[r2SCAN+rVV10] GaSiPS (P3m1): average QTAIM charge of Ga = 0.93 e, average QTAIM charge of Si = 1.43 e, average QTAIM charge of P = -1.48 e, average QTAIM charge of S = -0.88 e
[r²SCAN] ScW2Mn9 (C2, monoclinic): average QTAIM charge of Sc = 1.56 e, average QTAIM charge of W = -0.08 e, average QTAIM charge of Mn = -0.16 e
[r²SCAN] Y2AgZnAs2O2 (P-4m2, tetragonal): average QTAIM charge of Y = 2.14 e, average QTAIM charge of Ag = -0.02 e, average QTAIM charge of Zn = 0.56 e, average QTAIM charge of As = -0.98 e, average QTAIM charge of O = -1.43 e
[r²SCAN] CaScHfIr2 (I-4m2, tetragonal): average QTAIM charge of Ca = 1.42 e, average QTAIM charge of Sc = 1.49 e, average QTAIM charge of Hf = 1.41 e, average QTAIM charge of Ir = -2.16 e
[r²SCAN] Mg4AgAu2 (R-3m): average QTAIM charge of Mg = 1.55 e, average QTAIM charge of Ag = -1.05 e, average QTAIM charge of Au = -2.58 e
[r²SCAN] Ag2CoV2Se6 (C2/m, monoclinic): average QTAIM charge of Ag = 0.30 e, average QTAIM charge of Co = 0.60 e, average QTAIM charge of V = 1.40 e, average QTAIM charge of Se = -0.67 e
[r²SCAN] YCu9Ag2 (R-3m, rhombohedral): average QTAIM charge of Y = 1.75 e, average QTAIM charge of Cu = -0.18 e, average QTAIM charge of Ag = -0.07 e
[r²SCAN] AgCuCdSiSe4 (I-4, tetragonal): average QTAIM charge of Ag = 0.32 e, average QTAIM charge of Cu = 0.43 e, average QTAIM charge of Cd = 0.84 e, average QTAIM charge of Si = 2.12 e, average QTAIM charge of Se = -0.93 e
[r²SCAN] Zr2PTe (P6_3/mmc, hexagonal): average QTAIM charge of Zr = 1.57 e, average QTAIM charge of P = -1.97 e, average QTAIM charge of Te = -1.18 e
[r2SCAN+rVV10] Sc5Bi4Te (I4/m): average QTAIM charge of Sc = 1.55 e, average QTAIM charge of Bi = -1.58 e, average QTAIM charge of Te = -1.41 e
[r2SCAN+rVV10] ThGeI6 (P-31m): average QTAIM charge of Th = 2.23 e, average QTAIM charge of Ge = 0.71 e, average QTAIM charge of I = -0.49 e
[r2SCAN+U] K3MnO4 (P2_13, cubic): average QTAIM charge of K = 0.85 e, average QTAIM charge of Mn = 1.92 e, average QTAIM charge of O = -1.12 e
[r²SCAN] Gd3Pd6Sb5 (Pmmn, orthorhombic): average QTAIM charge of Gd = 1.63 e, average QTAIM charge of Pd = -0.62 e, average QTAIM charge of Sb = -0.23 e
[r²SCAN] UAu2In (Fm-3m): average QTAIM charge of U = 1.67 e, average QTAIM charge of Au = -1.01 e, average QTAIM charge of In = 0.36 e
[r²SCAN] Ba2Hg3Sn (Cm): average QTAIM charge of Ba = 1.28 e, average QTAIM charge of Hg = -0.64 e, average QTAIM charge of Sn = -0.65 e
[r²SCAN] Ba2AlSn2 (Ibam, orthorhombic): average QTAIM charge of Ba = 1.23 e, average QTAIM charge of Al = 0.81 e, average QTAIM charge of Sn = -1.63 e
[r²SCAN] Hf2VNi2Pd2As4 (Pm, monoclinic): average QTAIM charge of Hf = 1.74 e, average QTAIM charge of V = 1.14 e, average QTAIM charge of Ni = -0.21 e, average QTAIM charge of Pd = -0.49 e, average QTAIM charge of As = -0.81 e
[r²SCAN] HoNi4P2 (P4_2/mnm, tetragonal): average QTAIM charge of Ho = 1.65 e, average QTAIM charge of Ni = 0.00 e, average QTAIM charge of P = -0.81 e
[r²SCAN] Rh3Te2 (Cmcm, orthorhombic): average QTAIM charge of Rh = -0.19 e, average QTAIM charge of Te = 0.28 e
[r²SCAN] Heusler Ni2TiSn: average QTAIM charge of Ni = -0.68 e, average QTAIM charge of Ti = 1.37 e, average QTAIM charge of Sn = -0.02 e
[r²SCAN] Ba5Mo2N7 (P-1, triclinic): average QTAIM charge of Ba = 1.42 e, average QTAIM charge of Mo = 1.93 e, average QTAIM charge of N = -1.56 e
[r2SCAN+U] NiGeO3 (R-3): average QTAIM charge of Ni = 1.36 e, average QTAIM charge of Ge = 2.52 e, average QTAIM charge of O = -1.29 e
[r²SCAN] LaNiCuZn2 (Imm2): average QTAIM charge of La = 1.46 e, average QTAIM charge of Ni = -0.67 e, average QTAIM charge of Cu = -0.34 e, average QTAIM charge of Zn = -0.23 e
[r²SCAN] Cs2RbPaF8 (I-4m2): average QTAIM charge of Cs = 0.93 e, average QTAIM charge of Rb = 0.92 e, average QTAIM charge of Pa = 3.28 e, average QTAIM charge of F = -0.76 e
[r²SCAN] LaCo2SiC (Cmcm, orthorhombic): average QTAIM charge of La = 1.60 e, average QTAIM charge of Co = -0.09 e, average QTAIM charge of Si = -0.27 e, average QTAIM charge of C = -1.14 e
[r²SCAN] NbVCo2Sn2 (Pm, monoclinic): average QTAIM charge of Nb = 1.13 e, average QTAIM charge of V = 1.05 e, average QTAIM charge of Co = -1.02 e, average QTAIM charge of Sn = -0.07 e
[r²SCAN] YCo2Rh2B4 (P42mc): average QTAIM charge of Y = 1.81 e, average QTAIM charge of Co = 0.09 e, average QTAIM charge of Rh = -0.43 e, average QTAIM charge of B = -0.28 e
[r²SCAN] Pt2InSe3 (P-3m1, trigonal): average QTAIM charge of Pt = -0.10 e, average QTAIM charge of In = 0.81 e, average QTAIM charge of Se = -0.20 e
[r²SCAN] W7Mo (Im-3m): average QTAIM charge of W = -0.02 e, average QTAIM charge of Mo = 0.17 e
[r2SCAN+rVV10] RbAgHCl3 (C2/m, monoclinic): average QTAIM charge of Rb = 0.87 e, average QTAIM charge of Ag = 0.47 e, average QTAIM charge of H = 0.39 e, average QTAIM charge of Cl = -0.58 e
[r2SCAN+U] ZnVSF5 (P-1, triclinic): average QTAIM charge of Zn = 1.38 e, average QTAIM charge of V = 2.31 e, average QTAIM charge of S = -0.18 e, average QTAIM charge of F = -0.70 e
[r²SCAN] Ni2InS3 (P-3m1, trigonal): average QTAIM charge of Ni = 0.54 e, average QTAIM charge of In = 0.93 e, average QTAIM charge of S = -0.67 e